PBEsol on rescaled r2SCAN geometries run on copper [Fm3̄m, no. 225], Si-F pair (Si on Cu's site and F on Cu's site), 108 atoms in the defect-free supercell (remark: the same calculation in r2SCAN missed its lab check on indium's pairs in Cu and Ag) finished: binding energy of the lowest-energy configuration found (positive = attractive) = 0.104 eV